* monoclinic HfO₂ in P2₁/c, no. 14, substitutional sodium on the hafnium site (Na_Hf), N↑ − N↓ equivalent to 1 μB at q = 0 and 0 μB at q = -1, higher-lying local minimum at q = -1: HISS (remark: one vibration describes it poorly; such values missed their lab check) electron–phonon coupling strength (Huang–Rhys factor) in charge state 0, from the geometry of charge state -1 73, effective mode energy in charge state 0, one-dimensional 0/-1 configuration coordinate 20 meV, electron–phonon coupling strength (Huang–Rhys factor) in charge state -1, from the geometry of charge state 0 53, effective mode energy in charge state -1, one-dimensional 0/-1 configuration coordinate 33 meV, emission FWHM at 0 K for electron capture in charge state 0 0.47 eV
* F⁻ formation from gaseous InFI by electron-induced ion-pair dissociation, leaving InI⁺: r2SCAN-D4//ωB97X-D3(BJ) (remark: not checked against measurements) thermochemical threshold at 0 K 8.50 eV
* the reaction CH3C(CH2)CC(CH2)CH3* → CH3C(CH)CC(CH2)CH3* + H* on Ru(10-11): harmonic transition-state theory on RPBE//rev-vdW-DF2 base-10 logarithm of the forward reaction rate constant in s⁻¹ at 200 °C 11.3, base-10 logarithm of the forward reaction rate constant in s⁻¹ at 300 °C 11.7, base-10 logarithm of the forward reaction rate constant in s⁻¹ at 400 °C 11.9, log10 of the site-normalized backward rate constant in s⁻¹ at unit coverages, 300 °C 7.2
* FeCl(CO)₂(g) dissociating to FeCl(CO)(g) and CO(g): r2SCAN-D4//ωB97X-D3(BJ) (remark: not checked against measurements; a ground state's spin is unsure) bond dissociation energy (BDE) at 0 K 1.06 eV
* β-Ga2O3 in C2/m, C on O's site, on the O site with 3 Ga neighbours at a mean 1.91 Å, net spin 0 μB at charge +4 and 1 μB at charge +3, in a metastable form at charge +4: DFT-HSE06 (remark: it has rearranged away from the named sites; one charge is never the lowest (negative U); an unsure charge correction; from an extrapolated curve; such barriers missed their lab check, and real ones can be far lower) classical barrier to electron trapping by the defect in charge state +4, from configuration-coordinate curves 0.07 eV
* model 2 of the SiO₂/Si(110) interface, Si dangling bond (backed by three Si, a centre of the Pb family) near the interface, z = 2.2 Å into Si, with z = 0 at interface 2: DFT-HSE06 (remark: one site in one model) M_tot (spin) for charge state +1 0.00 Bohr magnetons, nearest-neighbor distance of the Si atom, to Si, charge state +1 2.224 Å, IAO-based partial atomic charge on Si at total charge +1 0.23 e
* Si(100)-(2×1) with H-Si-Si-H surface dimers (one H per dimer atom), reaction Si-H* + PH2(tBu) → Si-PH(tBu)* + H2 (PH2(tBu) = (tert-butyl)phosphine), surface cell area 1.18 nm²: rev-vdW-DF2//r2SCAN+rVV10 (remark: r2SCAN+rVV10 missed its lab check on barriers) energy barrier with respect to the adsorbed state 1.80 eV, ΔE‡ relative to the separated reactants 1.47 eV
* Y3GaC in Pm-3m, r2SCAN structure: r2SCAN + Boltzmann transport with a constant mean free path (remark: this method missed its lab check; its Fermi surface is small, so slight doping could change this greatly) ordinary Hall effect (OHE) coefficient at 295 K (weak field, negative for electrons) -187 ×10⁻¹⁰ m³/C
* reactant complex of the gas-phase protolysis Rh(acac)(cod) + HI → Rh(cod)I + Hacac, singlet; Hacac: acetylacetone (enol), acac: acetylacetonate, cod: 1,5-cyclooctadiene: PW6B95-D3(BJ)//ωB97X-D3(BJ) (remark: not checked against measurements) ΔH_298 with respect to the isolated reactants -38.2 kJ/mol
* P at the Σ5 (210)[001] symmetric tilt grain boundary in fcc Ir, one solute atom per 0.83 nm²: DFT-r2SCAN (remark: not checked against measurements; the fracture surfaces are metastable) free-surface segregation energy, ΔE_seg^FS, relative to substitutional solute in bulk Ir, for the lowest-energy site on either fracture surface (negative = segregation favored) -4.16 eV
* Pt2Si in I4/mmm, 0.2 at.% excess Pt: RPBE + dilute-defect thermodynamics (remark: the same calculation in r2SCAN missed its lab check on diffusion in compounds; a lower path may exist) Q_eff for basal-plane diffusion via Si vacancies at 300 °C, E_f + Em 2.71 eV, effective activation energy for diffusion in the basal plane via the Pt antisite-vacancy pair at 300 °C (formation + migration) 3.30 eV, effective activation energy for diffusion in the basal plane via the Si antisite-vacancy pair at 300 °C (formation + migration) 6.04 eV
* gaseous MoOBr2, p = 10 Pa, p(N₂) = 100 Pa: unimolecular rate theory on CCSD(T)//PBE0-D3(BJ) (remark: the same calculation in ωB97M-V missed its lab check on main-group rates) log10 of an upper bound on the total one-step unimolecular decomposition rate in s⁻¹ at 100 °C -36.8, log10 of an upper bound on the total one-step unimolecular decomposition rate in s⁻¹ at 200 °C -26.4, log10 of an upper bound on the total one-step unimolecular decomposition rate in s⁻¹ at 300 °C -19.7, log10 of an upper bound on the total one-step unimolecular decomposition rate in s⁻¹ at 400 °C -15.1